{"compound": "interstitial H in amorphous InGaZnO4 (cooled at 3 K/ps)", "method": "HSE06 (relaxed in HSE06)", "remark": "a learned potential made the glass; not checked against measurements; the RPA puts such levels lower in energy", "intersite standard deviation of the (+1/-1) level position (hydride centres only in the -1 state) [eV]": 0.15}